Simulation summary

formula & symmetry & method & electron effective mass m* [m0] \\
\hline
potassium scandium titanium oxide (KScTi$_{2}$O$_{6}$) & Pmm2 & PBEsol+U & 1.49 \\